Simulation summary

Q: What does ωB97M-V//ωB97X-D3(BJ) give for gaseous ZnEt(iBu) (name: ethyl(isobutyl)zinc)?
A: The C 2p share of the orbital emptied by vertical ionization is 79 %, the H 1s share of the orbital emptied by vertical ionization is 11 %, the C 2s share of the orbital emptied by vertical ionization is 5 %, the share of the orbital emptied by vertical ionization that lies outside the free atoms' occupied shells is 4 % and the root-mean-square radius of the orbital emptied by vertical ionization is 2.3 Å.

Q: What does ωB97M-V//ωB97X-D3(BJ) give for gaseous Al(iBu)Cl2 (name: dichloro(isobutyl)aluminium)?
A: The C 2p share of the orbital emptied by vertical ionization is 64 %, the Cl 3p share of the orbital emptied by vertical ionization is 20 %, the H 1s share of the orbital emptied by vertical ionization is 5 %, the Al 3s share of the orbital emptied by vertical ionization is 4 % and the root-mean-square radius of the orbital emptied by vertical ionization is 2.1 Å.

Task: estimate the ωB97M-V//ωB97X-D3(BJ) result for gaseous CF2=CFCH=CH2 (name: 1,1,2-trifluoro-1,3-butadiene).
Answer: C 2p share of the orbital emptied by vertical ionization 80 %, F 2p share of the orbital emptied by vertical ionization 16 % and root-mean-square radius of the orbital emptied by vertical ionization 1.9 Å

Q: What does ωB97M-V//ωB97X-D3(BJ) give for gaseous GaMe2(CH2tBu) (name: dimethyl(neopentyl)gallium)?
A: The C 2p share of the orbital emptied by vertical ionization is 76 %, the Ga 4p share of the orbital emptied by vertical ionization is 10 %, the H 1s share of the orbital emptied by vertical ionization is 7 %, the C 2s share of the orbital emptied by vertical ionization is 4 % and the root-mean-square radius of the orbital emptied by vertical ionization is 2.1 Å.

Task: estimate the ωB97M-V//ωB97X-D3(BJ) result for gaseous Hf(vinyl)Cl3 (name: trichloro(vinyl)hafnium).
Answer: C 2p share of the orbital emptied by vertical ionization 86 %, Cl 3p share of the orbital emptied by vertical ionization 7 %, share of the orbital emptied by vertical ionization that lies outside the free atoms' occupied shells 4 % and root-mean-square radius of the orbital emptied by vertical ionization 1.6 Å

Q: What does ωB97M-V//ωB97X-D3(BJ) give for gaseous Rh(EtCp)(C2H4)2 (name: (ethylcyclopentadienyl)bis(ethylene)rhodium)?
A: The C 2p share of the orbital emptied by vertical ionization is 74 %, the Rh 4d share of the orbital emptied by vertical ionization is 20 % and the root-mean-square radius of the orbital emptied by vertical ionization is 2.2 Å.

Q: What does ωB97M-V//ωB97X-D3(BJ) give for gaseous CH2NMe2 (name: dimethylaminomethyl radical)?
A: The C 2p share of the orbital emptied by vertical ionization is 63 %, the N 2p share of the orbital emptied by vertical ionization is 27 %, the H 1s share of the orbital emptied by vertical ionization is 6 % and the root-mean-square radius of the orbital emptied by vertical ionization is 1.6 Å.

Q: What does ωB97M-V//ωB97X-D3(BJ) give for gaseous BMe2(OtBu) (name: (tert-butoxy)dimethylborane)?
A: The C 2p share of the orbital emptied by vertical ionization is 46 %, the O 2p share of the orbital emptied by vertical ionization is 34 %, the H 1s share of the orbital emptied by vertical ionization is 6 %, the B 2p share of the orbital emptied by vertical ionization is 6 % and the root-mean-square radius of the orbital emptied by vertical ionization is 1.9 Å.

Q: What does ωB97M-V//ωB97X-D3(BJ) give for gaseous TaCl5(C2H4) (name: pentachloro(ethylene)tantalum)?
A: The C 2p share of the orbital emptied by vertical ionization is 52 %, the Cl 3p share of the orbital emptied by vertical ionization is 45 % and the root-mean-square radius of the orbital emptied by vertical ionization is 2.3 Å.

Q: What does ωB97M-V//ωB97X-D3(BJ) give for gaseous BMe3(NMe3) (name: trimethyl(trimethylamine)boron)?
A: The C 2p share of the orbital emptied by vertical ionization is 63 %, the B 2p share of the orbital emptied by vertical ionization is 18 %, the H 1s share of the orbital emptied by vertical ionization is 13 %, the C 2s share of the orbital emptied by vertical ionization is 4 % and the root-mean-square radius of the orbital emptied by vertical ionization is 1.8 Å.

Task: estimate the ωB97M-V//ωB97X-D3(BJ) result for gaseous Al(C5Me5)Me2 (name: dimethyl(pentamethylcyclopentadienyl)aluminium).
Answer: C 2p share of the orbital emptied by vertical ionization 88 %, H 1s share of the orbital emptied by vertical ionization 8 % and root-mean-square radius of the orbital emptied by vertical ionization 2.2 Å

Q: What does ωB97M-V//ωB97X-D3(BJ) give for gaseous CF2I (name: difluoroiodomethyl radical)?
A: The C 2p share of the orbital emptied by vertical ionization is 39 %, the I 5p share of the orbital emptied by vertical ionization is 27 %, the F 2p share of the orbital emptied by vertical ionization is 18 %, the C 2s share of the orbital emptied by vertical ionization is 11 %, the share of the orbital emptied by vertical ionization that lies outside the free atoms' occupied shells is 4 % and the root-mean-square radius of the orbital emptied by vertical ionization is 1.7 Å.

Task: estimate the ωB97M-V//ωB97X-D3(BJ) result for gaseous Zr(CH2SiMe3)Cl3 (name: trichloro(trimethylsilylmethyl)zirconium).
Answer: C 2p share of the orbital emptied by vertical ionization 70 %, Zr 4d share of the orbital emptied by vertical ionization 13 %, Si 3p share of the orbital emptied by vertical ionization 5 % and root-mean-square radius of the orbital emptied by vertical ionization 1.9 Å

Q: What does ωB97M-V//ωB97X-D3(BJ) give for gaseous (CF3)2C=CH2 (name: hexafluoroisobutene)?
A: The C 2p share of the orbital emptied by vertical ionization is 86 %, the F 2p share of the orbital emptied by vertical ionization is 10 %, the share of the orbital emptied by vertical ionization that lies outside the free atoms' occupied shells is 5 % and the root-mean-square radius of the orbital emptied by vertical ionization is 1.4 Å.

Q: What does ωB97M-V//ωB97X-D3(BJ) give for gaseous MgEtCl (name: chloro(ethyl)magnesium)?
A: The C 2p share of the orbital emptied by vertical ionization is 68 %, the H 1s share of the orbital emptied by vertical ionization is 11 %, the Mg 3s share of the orbital emptied by vertical ionization is 9 %, the Cl 3p share of the orbital emptied by vertical ionization is 6 % and the root-mean-square radius of the orbital emptied by vertical ionization is 1.7 Å.

Q: What does ωB97M-V//ωB97X-D3(BJ) give for gaseous BEt3 (name: triethylborane)?
A: The C 2p share of the orbital emptied by vertical ionization is 63 %, the H 1s share of the orbital emptied by vertical ionization is 17 %, the B 2p share of the orbital emptied by vertical ionization is 16 % and the root-mean-square radius of the orbital emptied by vertical ionization is 2.0 Å.

Q: What does ωB97M-V//ωB97X-D3(BJ) give for gaseous AlH2(iBu) (name: dihydrido(isobutyl)aluminium)?
A: The C 2p share of the orbital emptied by vertical ionization is 55 %, the H 1s share of the orbital emptied by vertical ionization is 28 %, the Al 3p share of the orbital emptied by vertical ionization is 13 % and the root-mean-square radius of the orbital emptied by vertical ionization is 1.9 Å.

Q: What does ωB97M-V//ωB97X-D3(BJ) give for gaseous InCl2(OSiMe3) (name: dichloro(trimethylsiloxo)indium)?
A: The C 2p share of the orbital emptied by vertical ionization is 48 %, the O 2p share of the orbital emptied by vertical ionization is 32 %, the Si 3p share of the orbital emptied by vertical ionization is 6 %, the H 1s share of the orbital emptied by vertical ionization is 5 % and the root-mean-square radius of the orbital emptied by vertical ionization is 1.9 Å.

Q: What does ωB97M-V//ωB97X-D3(BJ) give for gaseous GeMe3(CH2Ph) (name: (benzyl)trimethylgermane)?
A: The C 2p share of the orbital emptied by vertical ionization is 90 %, the Ge 4p share of the orbital emptied by vertical ionization is 5 % and the root-mean-square radius of the orbital emptied by vertical ionization is 2.3 Å.

Q: What does ωB97M-V//ωB97X-D3(BJ) give for gaseous In(CH2tBu)Cl2 (name: dichloro(neopentyl)indium)?
A: The C 2p share of the orbital emptied by vertical ionization is 52 %, the Cl 3p share of the orbital emptied by vertical ionization is 31 %, the In 5s share of the orbital emptied by vertical ionization is 5 % and the root-mean-square radius of the orbital emptied by vertical ionization is 2.4 Å.

Q: What does ωB97M-V//ωB97X-D3(BJ) give for gaseous GaMe2(OPh) (name: dimethyl(phenoxo)gallium)?
A: The C 2p share of the orbital emptied by vertical ionization is 77 %, the O 2p share of the orbital emptied by vertical ionization is 20 % and the root-mean-square radius of the orbital emptied by vertical ionization is 2.0 Å.

Task: estimate the ωB97M-V//ωB97X-D3(BJ) result for gaseous In(dmp) (name: (3-dimethylaminopropyl)indium).
Answer: C 2p share of the orbital emptied by vertical ionization 33 %, In 5p share of the orbital emptied by vertical ionization 28 %, In 5s share of the orbital emptied by vertical ionization 26 %, C 2s share of the orbital emptied by vertical ionization 4 %, share of the orbital emptied by vertical ionization that lies outside the free atoms' occupied shells 4 % and root-mean-square radius of the orbital emptied by vertical ionization 2.1 Å

Task: estimate the ωB97M-V//ωB97X-D3(BJ) result for gaseous CH2(SiMe3)2 (name: bis(trimethylsilyl)methane).
Answer: C 2p share of the orbital emptied by vertical ionization 72 %, Si 3p share of the orbital emptied by vertical ionization 18 %, H 1s share of the orbital emptied by vertical ionization 6 % and root-mean-square radius of the orbital emptied by vertical ionization 2.3 Å

Q: What does ωB97M-V//ωB97X-D3(BJ) give for gaseous CFBr2 (name: dibromofluoromethyl radical)?
A: The C 2p share of the orbital emptied by vertical ionization is 43 %, the Br 4p share of the orbital emptied by vertical ionization is 36 %, the F 2p share of the orbital emptied by vertical ionization is 9 %, the C 2s share of the orbital emptied by vertical ionization is 8 %, the share of the orbital emptied by vertical ionization that lies outside the free atoms' occupied shells is 4 % and the root-mean-square radius of the orbital emptied by vertical ionization is 1.7 Å.